MnFe7 intermetallic [Cmmm, #65], (0 1 0) slab, 5.9 Å thick film; DFT-PBEsol (remark: doubtful); density of states within about 0.2 eV of the Fermi level: 1.224 states/eV per atom; spin polarisation near the Fermi level: -10.72 %; largest spin moment on one atom: 2.584 μB
Ir1 P1 Te1 [P21/c, #14], (0 0 1) slab, 9.1 Å thick film; DFT-PBEsol; work function: 4.70 eV
SrIn2N2 (strontium indium nitride) [P63/mmc, #194], (11-20) slab, 5.2 Å thick film; DFT (LDA); work function: 3.28 eV
TiIrPt2 intermetallic [P4/mmm, #123], Au(Pt), site fraction 1/16; hybrid DFT (HSE06); density of states within about 0.4 eV of the Fermi level: 0.394 states/eV per atom
YB6 (yttrium boride) [Pm-3m, #221]; HISS; density of states within about 0.2 eV of the Fermi level: 0.103 states/eV per atom
Ta2V3Sn intermetallic [P63/mmc, #194], H(i)⁰, 36 atoms per supercell; BEEF-vdW; density of states within about 0.4 eV of the Fermi level: 1.062 states/eV per atom
Bi2Ti4O11 (bismuth titanium oxide) [P-1, #2], P(O) (site 5 of 6), site fraction 1/22; DFT (r2SCAN) (remark: doubtful); calculated widest gap near the Fermi level: 0.890 eV [measured: undoped Bi2Ti4O11 (monoclinic, C2/c): optical gap = 3.24 eV (powder, UV-Vis diffuse reflectance)]
PtIn4 intermetallic [P4/nbm, #125]; DFT-PBEsol (remark: without LO-TO splitting); top optical phonon: 150 cm⁻¹
Ca2Rh3Ni intermetallic [R-3m, #166], Co(Ni), site fraction 1/4; BEEF-vdW (remark: doubtful: it includes the strain energy of another functional's geometry); substitution energy: 0.54 eV
Ti6AuAs2 [P-62m], (10-10) surface, 18.2 Å film; HISS; work function: 4.17 eV
MgZrTiO5 [Cmc21], Sc substituting for Ti, 1 in 6; DFT (r2SCAN); calculated widest gap near the Fermi level: 2.893 eV; calculated gap between filled and empty levels: 0.787 eV
MnAl intermetallic [Pm-3m, #221]; DFT-PBEsol; density of states within about 0.4 eV of the Fermi level: 0.994 states/eV per atom; spin polarisation near the Fermi level: -75.88 %; largest spin moment on one atom: 1.844 μB; magnetocrystalline anisotropy (positive for an easy axis): 0.000 meV/atom; magnetocrystalline anisotropy per volume (positive for an easy axis): 0.000 MJ/m³; orbital moment of the most magnetic element: 0.040 μB [measured: MnAl (L1_0, P4/mmm): magnetic anisotropy constant = 1.7 MJ/m³ (K1); MnAl (τ, P4/mmm): ordered moment = 1.94 μB (for Mn)]
C1 Ge1 Ti2 [R-3m, #166]; r2SCAN+SOC; density of states within about 0.4 eV of the Fermi level: 0.515 states/eV per atom
Nb4ZnSi [P4/mcc]; DFT (r2SCAN); lattice constant a: 6.226 Å; lattice constant c: 5.105 Å
Zr4GaSi (zirconium gallium silicide) [P4/mcc, #124], (1 0 1) slab, 4.1 Å thick film; DFT (r2SCAN); surface energy: 1.94 J/m²
anhydrous phase B-type Mg14Ge5O24, V(Mg)⁰ (site 6 of 6), 86 atoms per supercell; r2SCAN+rVV10; net spin moment of the cell: 2 μB; largest spin moment on one atom: 0.568 μB
BaCa3Pd intermetallic [Pm-3m, #221], V(Ca)⁰, 35-atom cell, μi = μi(pure element); DFT (r2SCAN); defect formation energy: 1.36 eV
Zr2AgIn intermetallic [P4/mmm, #123], (1 1 0) slab, 4.4 Å thick film; DFT-PBEsol; surface energy: 1.54 J/m²
Li2NbVS4 [Amm2]; PBEsol+DMFT; largest lasting moment of a d shell in the paramagnet: 0.112 μB; largest instantaneous moment of a d shell: 1.857 μB
MgNi4O8 (magnesium nickel oxide) [R-3m, #166], Se(O) (3-fold site), site fraction 1/16; vdW-DF2 (remark: not the ground state); net spin moment of the cell: 3.96 μB; largest spin moment on one atom: 1.564 μB
PbTi3O7 (lead titanium oxide) [P21/m, #11], Li(Pb), site fraction 1/4; vdW-DF2 (remark: doubtful: the moment doesn't fit the electron count, so bands are partly filled on this k-mesh); net spin moment of the cell: 0.533 μB; largest spin moment on one atom: 0.084 μB
ZrMoN2 [P31m], (10-10) surface, 15.1 Å film; DFT (r2SCAN); work function: 3.42 eV
Y4RuNi3 intermetallic [P4/mmm, #123]; DFT-PBEsol; bulk modulus: 100 GPa
Ga2GeO5 [Pnnm], Sn substituting for Ga (6-fold site), 1 in 8; MACE-MPA-0 (machine-learned potential); substitution energy: 0.90 eV